Computed values

Hf$_{0.5}$Zr$_{0.5}$O$_{2}$ in the polar orthorhombic Pca2_1 structure doped with Ge at 3.12% of cation sites and containing uncompensated O vacancies at 1.56% of O sites, unstressed, one Zr$_{16}$Hf$_{15}$GeO$_{63}$ SQS, uniform polarization inversion, SA-type oxygen displacement across the cation planes, Pbcm structure on the path / r2SCAN (remark: the same calculation in r2SCAN+rVV10 missed its lab check; real films switch at far lower fields) / homogeneous-switching coercive field from the path's steepest slope, forward: 15.4 MV/cm / intrinsic E$_{c}$ from the steepest slope of the path (backward): 15.4 MV/cm
wurtzite-type AlN with erbium substituted on 4.17% of the cation sites, no applied stress, one quasirandom Al$_{46}$Er$_{2}$N$_{48}$ supercell, single-domain homogeneous reversal by way of the h-BN-type structure / PBEsol (remark: the same calculation in r2SCAN+rVV10 missed its lab check; real films switch at far lower fields) / homogeneous-switching coercive field from the path's steepest slope, forward: 26.3 MV/cm / intrinsic E$_{c}$ from the steepest slope of the path (backward): 26.2 MV/cm
Co-doped polar orthorhombic ZrO$_{2}$ (Pca2₁) with Co on 3.12% of cation sites and charge-compensating vacancies on 1.56% of O sites, unstressed, one Zr$_{31}$CoO$_{63}$ SQS, uniform polarization inversion, polar → tetragonal → reversed polar / PBEsol (remark: the same calculation in r2SCAN+rVV10 missed its lab check; real films switch at far lower fields) / homogeneous-switching coercive field from the path's steepest slope, forward: 8.7 MV/cm / intrinsic E$_{c}$ from the steepest slope of the path (backward): 6.9 MV/cm
Ge-doped polar orthorhombic ZrO$_{2}$ (Pca2₁) with Ge on 6.25% of cation sites, (111) layer under equibiaxial strain of +1%, one Zr$_{30}$Ge$_{2}$O$_{64}$ special quasi-random cell, domain-wall-free switching through Pbcm with oxygen displaced across the cation layers / LDA (remark: the same calculation in r2SCAN+rVV10 missed its lab check; real films switch at far lower fields) / homogeneous-switching coercive field from the path's steepest slope, forward: 16.7 MV/cm / intrinsic E$_{c}$ from the steepest slope of the path (backward): 18.9 MV/cm
Y-doped polar orthorhombic Hf$_{0.5}$Zr$_{0.5}$O$_{2}$ (Pca2₁) with Y on 6.25% of cation sites and charge-compensating vacancies on 1.56% of O sites, (001)-oriented film at +2% epitaxial strain, biaxial, one Hf$_{15}$Zr$_{15}$Y$_{2}$O$_{63}$ special quasirandom structure, uniform switching in which polar layers become spacers and vice versa / r2SCAN+rVV10 (remark: this method missed its lab check; the path passes a structure below both polar states; probably an upper bound; real films switch at far lower fields) / homogeneous-switching coercive field from the path's steepest slope, forward: 20.6 MV/cm / intrinsic E$_{c}$ from the steepest slope of the path (backward): 17.4 MV/cm
Sc-doped polar orthorhombic ZrO$_{2}$ (Pca2₁) with Sc on 6.25% of cation sites and charge-compensating vacancies on 1.56% of O sites, (111) layer under equibiaxial strain of -2%, one Zr$_{30}$Sc$_{2}$O$_{63}$ special quasi-random cell, domain-wall-free switching through Pbcm with oxygen displaced across the cation layers / LDA (remark: the same calculation in r2SCAN+rVV10 missed its lab check; real films switch at far lower fields) / homogeneous-switching coercive field from the path's steepest slope, forward: 15.1 MV/cm / intrinsic E$_{c}$ from the steepest slope of the path (backward): 14.8 MV/cm
Ce-doped polar orthorhombic Hf$_{0.5}$Zr$_{0.5}$O$_{2}$ (Pca2₁) with Ce on 6.25% of cation sites, (001) layer under equibiaxial strain of 0%, one Hf$_{15}$Zr$_{15}$Ce$_{2}$O$_{64}$ special quasi-random cell, domain-wall-free switching through Pbcm with oxygen displaced across the cation layers / PBEsol (remark: the same calculation in r2SCAN+rVV10 missed its lab check; real films switch at far lower fields) / homogeneous-switching coercive field from the path's steepest slope, forward: 15.9 MV/cm / intrinsic E$_{c}$ from the steepest slope of the path (backward): 16.0 MV/cm
w-AlN, uniform switching path through layered-hexagonal, (0001) film, ε$_{biax}$ = +1% / PBEsol (remark: the same calculation in r2SCAN+rVV10 missed its lab check; real films switch at far lower fields) / homogeneous-switching coercive field from the path's steepest slope, forward: 31.6 MV/cm / intrinsic E$_{c}$ from the steepest slope of the path (backward): 31.7 MV/cm
HfO$_{2}$ (polar orthorhombic, Pca2_1) co-doped with Al on 6.25% and Si on 3.12% of cation sites, with charge-compensating vacancies on 1.56% of the O sublattice, unstressed, one Hf$_{29}$Al$_{2}$SiO$_{63}$ SQS, uniform polarization inversion, polar → tetragonal → reversed polar / PBEsol (remark: the same calculation in r2SCAN+rVV10 missed its lab check; the tetragonal structure is distorted; real films switch at far lower fields) / homogeneous-switching coercive field from the path's steepest slope, forward: 14.6 MV/cm / intrinsic E$_{c}$ from the steepest slope of the path (backward): 8.2 MV/cm
wz-GaN:Li,Zr with 4.17% Li and 8.33% Zr as percentages of all cation sites, no applied stress, one quasirandom Ga$_{42}$Zr$_{4}$Li$_{2}$N$_{48}$ supercell, single-domain homogeneous reversal by way of the h-BN-type structure / r2SCAN (remark: the same calculation in r2SCAN+rVV10 missed its lab check; real films switch at far lower fields) / homogeneous-switching coercive field from the path's steepest slope, forward: 31.7 MV/cm / intrinsic E$_{c}$ from the steepest slope of the path (backward): 30.5 MV/cm
Hf$_{0.5}$Zr$_{0.5}$O$_{2}$ in the polar orthorhombic Pca2_1 phase, (001)-oriented film at -1% epitaxial strain, biaxial, one Hf$_{16}$Zr$_{16}$O$_{64}$ special quasirandom structure, uniform switching in which polar layers become spacers and vice versa / r2SCAN (remark: the same calculation in r2SCAN+rVV10 missed its lab check; real films switch at far lower fields) / homogeneous-switching coercive field from the path's steepest slope, forward: 15.2 MV/cm / intrinsic E$_{c}$ from the steepest slope of the path (backward): 15.2 MV/cm
polar orthorhombic (Pca21) HfO2 with Ca on 3.12% of the cation sites and compensating vacancies on 1.56% of the O sites, (111) film at -2% biaxial strain, one quasi-random Hf31CaO63 cell, uniform polarization reversal with the polar and spacer layers swapping roles / r2SCAN+rVV10 (remark: this method missed its lab check; real films switch at far lower fields) / homogeneous-switching coercive field from the path's steepest slope, forward: 13.2 MV/cm / intrinsic E$_{c}$ from the steepest slope of the path (backward): 9.7 MV/cm